Simulation summary

r²SCAN gives vacancy-mediated migration of Sb in tetragonal TiAlN2 [I4_1/amd] (ordered alloy, substitutional on the N site, paired with a N vacancy) (remark: this method missed its lab check) an extrinsic diffusion activation energy (fixed vacancy concentration) of 2.52 eV.
r²SCAN predicts that a Ga atom (bonded to 4 O; 3.89 Å from the defect) at interstitial H (charge +1; as a hydroxyl; nearest metals Zn at 2.4 Å, Zn at 2.5 Å, Zn at 2.5 Å, Zn at 2.7 Å and In at 3.2 Å) in amorphous oxide with a metal composition of In:Ga:Zn = 1:1:4 (remark: not checked against measurements; a learned potential made the glass; without the cell's charged background, about 0.2 eV higher per unit of positive charge; with the core hole its sign may differ) has an initial-state ΔBE(Ga 1s) vs. the Ga mean in the defect-free film of 0.14 eV and an initial-state gallium 1s core-electron binding energy minus that of the same atom without the defect of 0.04 eV.
harmonic transition-state theory on RPBE//rev-vdW-DF2 gives the reaction TiCpCl3* → Ti(cyclo[CCHCHCHCH])Cl3* + H* on Al-terminated γ-TiAl(110) precovered with 17.5 Al per nm² (in-plane cell area 1.37 nm²) (remark: an adsorbed state may be short-lived; the barrier may be too low, as DFT didn't follow the whole path; the saddle is mainly another motion than the bond's breaking; may be too fast, as any rise to the separated fragments isn't counted) a log10 k_fwd (s⁻¹) at 200 °C of 0.1, a log10 k_fwd (s⁻¹) at 300 °C of 2.2 and a log10 k_fwd (s⁻¹) at 400 °C of 3.7.
r²SCAN+rVV10 on r²SCAN geometries predicts that an extra Ir atom in amorphous SiOCN with 11% H (charge +2, Fermi level at mid-gap, mean over cells' lowest sites) (remark: not checked against measurements; the glass is a bond-switching model) has a formation energy in the Ir-rich limit (bulk Ir reference) of 6.33 eV and an incorporation energy relative to an isolated Ir atom of -1.24 eV.